First-principles data

HSE06 gives Ru3Ni7 (C2/m) (remark: doubtful: it includes the strain energy of another functional's geometry) a formation energy of 0.03 eV/atom. PBEsol+DMFT gives Rb$_{3}$CrH$_{6}$ (Fm-3m) a largest lasting moment of a d shell in the paramagnet of 3.293 μB and a largest instantaneous moment of a d shell of 3.469 μB. PBEsol gives Ga$_{3}$Al$_{3}$N$_{4}$Sb$_{2}$ (P3m1) a density of states within about 0.4 eV of the Fermi level of 0.197 states/eV per atom. r2SCAN+D3(BJ) predicts that Nb$_{2}$TiN$_{3}$ (Immm) (-3% biaxial strain in the (100) plane) has a volume of 9.8 Å³/atom. rVV10 predicts that Ge$_{2}$Te (Cmcm) has a density of states within about 0.2 eV of the Fermi level of 0.165 states/eV per atom. vdW-DF-cx predicts that Ti$_{2}$Cl$_{3}$Br$_{3}$ (Amm2) (+1.5% biaxial strain in the (010) plane) has a calculated band gap of 0.16 eV. PET-OMat-S (machine-learned potential) predicts that CaPb$_{2}$Hf$_{3}$O$_{9}$ (Cmmm) (at 4.5 GPa) has a volume of 13.8 Å³/atom. WC predicts that InAlAs2 (P3m1) (on the lattice of InAlP2) has a calculated smallest direct gap of 0.910 eV. PET-OMat-S (machine-learned potential) predicts that TaTiCo$_{6}$ (Pmm2) (-2% biaxial strain in the (001) plane) has an energy relative to the unstrained cell of 10.37 meV/atom and a mean in-plane stress, positive in tension of -7.232 GPa. PBEsol predicts that CdHg2Zn2Se5 (R3m) has a shear modulus (Hill average) of 17.86 GPa, a Young's modulus (Hill average) of 48.34 GPa, an elastic constant C11 of 76.48 GPa, an elastic constant C12 of 42.85 GPa, an elastic constant C13 of 39.53 GPa and an elastic constant C33 of 100.6 GPa. PBEsol gives VMoB$_{3}$ (Amm2) (Amm2 order with 39% unlike pairs) a density of states within about 0.4 eV of the Fermi level of 0.389 states/eV per atom and an energy relative to the C2/m order of 20.41 meV/atom. LDA gives Zn$_{6}$N (P-31m) a density of states within about 0.2 eV of the Fermi level of 0.289 states/eV per atom. SevenNet-l3i5 (machine-learned potential) gives Rb$_{3}$CoH$_{6}$ (Fm-3m) a volume of 16.4 Å³/atom. MS1 gives Ru$_{2}$Ir$_{9}$Co (P4/mmm) (-2.4% biaxial strain in the (001) plane) a density of states within about 0.4 eV of the Fermi level of 0.849 states/eV per atom and a spin polarisation near the Fermi level of 2.43 %. LDA gives C$_{4}$H$_{10}$Se (P1) (+0.5% biaxial strain in the (010) plane) a hole mass (harmonic mean over directions) of 3.631 m_e. PBEsol gives FePdPt$_{2}$Ni$_{4}$ (P-4m2) (at 12 GPa) a density of states within about 0.4 eV of the Fermi level of 1.186 states/eV per atom, a spin polarisation near the Fermi level of -34.61 % and a largest spin moment on one atom of 2.821 μB. PBEsol predicts that EuCu$_{2}$Al (R-3m) has a net magnetic moment of 1.76 μB/atom. SevenNet-0 (machine-learned potential) predicts that Ag$_{2}$AlBiO$_{4}$ (P2/m) (remark: without LO-TO splitting) has a highest zone-center phonon frequency of 579 cm-1. r2SCAN gives Zr$_{4}$Cu$_{3}$Ni$_{5}$Sn$_{4}$ (P-43m) a density of states within about 0.4 eV of the Fermi level of 0.332 states/eV per atom. PET-OMat-S (machine-learned potential) gives Y$_{5}$AuIn$_{4}$ (P4/mmm) a volume of 26.0 Å³/atom. PET-OMat-S (machine-learned potential) gives HfMn$_{2}$Ni$_{9}$ (P4/mmm) (-0.75% uniaxial strain along [100]) an energy relative to the unstrained cell of 0.321 meV/atom and a uniaxial stress, positive in tension of -1.132 GPa. optB86b-vdW gives IrPtRh$_{4}$Ni$_{2}$Al$_{8}$ (Imm2) a density of states within about 0.4 eV of the Fermi level of 0.457 states/eV per atom. PBEsol gives NbMoSi3C5 (P3m1) a density of states within about 0.2 eV of the Fermi level of 0.367 states/eV per atom. r2SCAN predicts that LaRuSi$_{2}$ (Cmcm) has a density of 6.329 g/cm³, a mean distance to the nearest neighbour of 2.591 Å, a lattice constant a of 4.397 Å, a lattice constant b of 17.18 Å, a lattice constant c of 4.115 Å and a mean distance from the Ru site to its 5 nearest neighbours of 2.436 Å.